[G0W0@r²SCAN, with the vacuum from r²SCAN] BeTe (F-43m), (110) surface: ionisation energy by G0W0 = 6.40 eV, electron affinity by G0W0 = 3.14 eV
[band alignment in G0W0 (on r²SCAN's bands)] Pb3SnTe4(100) surface (Pm-3m): ionisation energy by G0W0 = 4.42 eV, electron affinity by G0W0 at the most stable face = 4.00 eV
[band alignment in G0W0 (on r²SCAN's bands)] CdIn4P4Se(01-120) surface (R3m): ionisation energy by G0W0 = 6.06 eV, electron affinity by G0W0 at the most stable face = 4.76 eV
[band alignment in G0W0 (on r²SCAN's bands)] olivine Er2ZnS4(101) surface (remark: about 1.1 eV more on a face of like energy; 4f levels left out): ionisation energy by G0W0 = 6.94 eV, electron affinity by G0W0 = 2.92 eV, margin for making oxygen at pH 7 by G0W0 = 1.68 eV
[band alignment in G0W0 (on r²SCAN's bands)] beta-NaFeO2-type LiGaSe2(010) surface: ionisation energy by G0W0 = 7.27 eV, electron affinity by G0W0 at the most stable face = 3.44 eV
[band alignment in G0W0 (on r²SCAN's bands)] CsAlBr4(001) surface (Pnma), atoms: as cut: ionisation energy by G0W0 = 9.09 eV, electron affinity by G0W0 = 1.73 eV
[band alignment in G0W0 (on r²SCAN's bands)] Ba2GeAs2(11-1) surface (P21/c) (remark: about 0.4 eV more on a face of like energy): ionisation energy by G0W0 = 3.61 eV, electron affinity by G0W0 at the most stable face = 2.53 eV
[G0W0@r²SCAN, with the vacuum from r²SCAN] forsterite (Mg2SiO4) (Pnma), (010) surface: ionisation energy by G0W0 = 9.08 eV, electron affinity by G0W0 = 0.68 eV
[G0W0@r²SCAN, with the vacuum from r²SCAN] CaFe2O4-type SrY2O4(010) surface: ionisation energy by G0W0 = 5.87 eV, electron affinity by G0W0 = -0.19 eV
[band alignment in G0W0 (on r²SCAN's bands)] BiHgO3(11-20) surface (R3): ionisation energy by G0W0 = 6.56 eV, electron affinity by G0W0 = 4.95 eV
[G0W0@r²SCAN, with the vacuum from r²SCAN] BaPo(100) surface (Fm-3m): ionisation energy by G0W0 = 5.30 eV, electron affinity by G0W0 = 2.55 eV
[band alignment in G0W0 (on r²SCAN's bands)] Hg2Sb3Cl(110) surface (C2/c), atoms: as cut: ionisation energy by G0W0 = 5.50 eV, electron affinity by G0W0 = 4.39 eV